First-principles data

LAK ΔSCF on r²SCAN geometries predicts that the O atom (of those within 4 Å) whose 1s level changes most at an O vacancy holding one H (charge -1; with two electrons trapped on metals) in amorphous 2:1:3 indium-gallium-zinc oxide (remark: not checked against measurements; a learned potential made the glass; without the cell's charged background, about 0.2 eV higher per unit of positive charge; most sites may ionize in a larger cell; some sites aren't minima in HSE06; some sites include a lasting rearrangement of the glass; most sites are probably less stable than at charge +1) has a core-level O 1s binding-energy shift (relative to its element's mean in the defect-free film, mean over 25 sites) of -0.34 eV, a core-level O 1s binding-energy shift (relative to its element's mean in the defect-free film, lowest of 25 sites) of -1.14 eV, a core-level O 1s binding-energy shift (relative to its element's mean in the defect-free film, highest of 25 sites) of 0.35 eV, a core-level O 1s binding-energy shift (relative to its element's mean in the defect-free film, mean over the 3 sites where it's bonded to 1 In, 1 Ga and 2 Zn) of 0.19 eV and a core-level O 1s binding-energy shift (relative to its element's mean in the defect-free film, mean over the 5 sites where it's bonded to 1 In and 2 Zn) of -0.69 eV. HSE06 ΔSCF on r²SCAN geometries gives an O atom (of a hydroxyl; neighbours Ga at 1.95 Å (which has 4 O), Zn at 1.98 Å (4 O); H at 1.002 Å; 1.0 Å from the defect) at interstitial H (charge +1; as a hydroxyl; nearest metals Ga at 2.3 Å, Zn at 2.3 Å, Zn at 2.7 Å, Ga at 2.8 Å and In at 3.0 Å) in amorphous InGaZnO4 of low density (5.53 g/cm³) (remark: a learned potential made the glass; without the cell's charged background, about 0.2 eV higher per unit of positive charge) a core-level O 1s binding-energy shift (relative to its element's mean in the defect-free film) of 1.27 eV. r²SCAN ΔSCF on HSE06 geometries gives an O atom (bonded to 1 H at 0.98 Å, 1 Si at 1.67 Å and 1 Hf at 2.39 Å; bonded to the added H; 0.8 Å into the amorphous SiO2 from the interface) at interstitial H (charge +1; 1.7 Å into the amorphous SiO2 from the interface) in a stack of m-HfO2(001)/a-SiO2 heterostructure (remark: atoms' shifts narrowly missed their lab check; one small model of the interface) a core-level O 1s binding-energy shift (relative to the same atom without the defect) of 3.16 eV. HSE06 ΔSCF on r²SCAN geometries predicts that a hydroxyl's O at an O vacancy holding two H (charge +2) in amorphous ternary oxide containing indium and gallium in a mole ratio of 2 to 1 (remark: a learned potential made the glass; without the cell's charged background, about 0.2 eV higher per unit of positive charge; some sites include a lasting rearrangement of the glass) has a core-level O 1s binding-energy shift (relative to its element's mean in the defect-free film, mean over 8 sites) of 1.56 eV, a core-level O 1s binding-energy shift (relative to its element's mean in the defect-free film, lowest of 8 sites) of 1.07 eV and a core-level O 1s binding-energy shift (relative to its element's mean in the defect-free film, highest of 8 sites) of 2.29 eV. PBEsol ΔSCF on r²SCAN+rVV10 geometries gives an O atom (bonded to H and C; donating an H bond to O) of intact adsorbed hexafluoroacetylacetone (enol) on aminated monoclinic HfO2(001) slab with 3.8 NH2 and 3.8 OH per nm², both in bridge sites (surface coverage 0.95 nm⁻²) (remark: not checked against measurements; the surface is metastable, as it has a lower form; at best metastable, as a reacted form is lower; a bond of the surface opens) a core-level O 1s binding-energy shift (relative to O bonded to H and C in gaseous Hhfac) of -2.98 eV. r²SCAN ΔSCF predicts that a random atom in amorphous ternary oxide containing indium and zinc in a mole ratio of 2 to 1 (no defects) (remark: not checked against measurements; a learned potential made the glass) has a core-level O 1s binding-energy shift (relative to its element's mean in the defect-free film, mean over 64 sites) of 0.00 eV, a core-level O 1s binding-energy shift (relative to its element's mean in the defect-free film, lowest of 64 sites) of -0.65 eV, a core-level O 1s binding-energy shift (relative to its element's mean in the defect-free film, highest of 64 sites) of 0.65 eV, a scatter (1σ) of the core-level O 1s binding-energy shift (over 64 sites) of 0.31 eV, a core-level O 1s binding-energy shift (relative to its element's mean in the defect-free film, mean over the 4 sites where it's bonded to 2 In and 1 Zn) of -0.30 eV and a core-level O 1s binding-energy shift (relative to its element's mean in the defect-free film, mean over the 9 sites where it's bonded to 2 In and 2 Zn) of 0.06 eV. PBEsol ΔSCF on HSE06 geometries predicts that an O atom (bonded to 1 Si at 1.63 Å, 1 Zr at 2.15 Å and 1 Hf at 2.24 Å; 2.8 Å from the defect's centre; at the interface) at an O vacancy (charge -2; 0.4 Å into the orthorhombic Hf0.5Zr0.5O2 from the interface) in a stack of o-Hf0.5Zr0.5O2(100) on a-SiO2 (remark: atoms' shifts narrowly missed their lab check; one small model of the interface; the alloy is an ordered stand-in) has a core-level O 1s binding-energy shift (relative to the same atom without the defect) of -2.50 eV, an initial-state part of the O 1s shift (relative to the same atom without the defect) of -2.00 eV and a final-state (screening) part of the O 1s shift (relative to the same atom without the defect) of -0.50 eV.